P42/nmc-phase ZrO2 whose cation sites are 12.5% La and whose O sites are 3.12% vacant, the vacancies compensating the dopant, clamped to the polar phase's (001) plane at +2% biaxial strain, in its own lowest orientation, one quasi-random Zr28La4O62 cell by r2SCAN (remark: not checked against measurements; the tetragonal cell is distorted, and is tetragonal only on average) => average high-frequency dielectric constant ε∞ 4.88
polar orthorhombic (space group No. 29) Hf0.5Zr0.5O2 co-substituted with La (3.12% of cation sites) and Y (3.12% of cation sites) plus compensating O-site vacancies (1.56% of O sites), stress-free, one quasi-random Hf15Zr15LaYO63 cell by PBEsol (remark: not checked against measurements) => average high-frequency dielectric constant ε∞ 5.28
monoclinic Hf0.5Zr0.5O2, space group P21/c, with Ga on 3.12% and Ta on 3.12% of cation sites, stress-free, one quasi-random Hf15Zr15GaTaO64 cell by r2SCAN+rVV10 (remark: not checked against measurements) => average high-frequency dielectric constant ε∞ 4.75
P21/c-phase Hf0.5Zr0.5O2 with 12.5% of cation sites La, 6.25% of cation sites Ge and 3.12% of O sites vacant to compensate charge, stress-free, one quasi-random Hf13Zr13La4Ge2O62 cell by PBEsol (remark: not checked against measurements) => average high-frequency dielectric constant ε∞ 5.08
polar orthorhombic (Pca21) Hf0.5Zr0.5O2 with La on 6.25% of the cation sites and P on 6.25% of the cation sites, stress-free, one quasi-random Hf14Zr14La2P2O64 cell by LDA (remark: not checked against measurements; the polar phase is strongly distorted; a more distorted form of the stress-free polar phase is lower) => average high-frequency dielectric constant ε∞ 5.15
monoclinic P21/c HfO2 doped with 12.5% Si on the cation sites, stress-free, one quasi-random Hf28Si4O64 cell by r2SCAN+rVV10 (remark: not checked against measurements; the monoclinic phase is strongly distorted) => average high-frequency dielectric constant ε∞ 4.42
P42/nmc-phase Hf0.5Zr0.5O2 whose cation sites are 6.25% Al and whose O sites are 1.56% vacant, the vacancies compensating the dopant, clamped to the polar phase's (001) plane at -2% biaxial strain, in its own lowest orientation, one quasi-random Hf15Zr15Al2O63 cell by r2SCAN+rVV10 (remark: not checked against measurements) => average high-frequency dielectric constant ε∞ 4.84
polar orthorhombic Hf0.5Zr0.5O2 (space group 29) with cation-site Pb at 3.12% and compensating O vacancies on 1.56% of the O sublattice, stress-free, one quasi-random Zr16Hf15PbO63 cell by r2SCAN (remark: not checked against measurements) => average high-frequency dielectric constant ε∞ 4.94
Hf0.5Zr0.5O2 (T phase, P42/nmc symmetry), clamped to the polar phase's (111) plane at 0% biaxial strain, in its own lowest orientation, one quasi-random Hf16Zr16O64 cell by PBEsol (remark: not checked against measurements) => average high-frequency dielectric constant ε∞ 5.38
Al,Ge-codoped t-HfO2 (P42/nmc) with 12.5% Al and 6.25% Ge on the cation sublattice and 3.12% of O sites vacant for charge compensation, stress-free, one quasi-random Hf26Al4Ge2O62 cell by r2SCAN+rVV10 (remark: not checked against measurements; the tetragonal cell is distorted, and is tetragonal only on average) => average high-frequency dielectric constant ε∞ 4.47
tetragonal (P42/nmc) HfO2 doped with 3.12 at.% Si (cation basis), stress-free, one quasi-random Hf31SiO64 cell by PBEsol (remark: not checked against measurements; the cell is held, and may deform if free) => average high-frequency dielectric constant ε∞ 5.13
P42/nmc tetragonal ZrO2:(Nb,N), Nb on 3.12% of cation sites, N on 1.56% of anion sites, stress-free, one quasi-random Zr31NbO63N cell by r2SCAN+rVV10 (remark: not checked against measurements) => average high-frequency dielectric constant ε∞ 5.19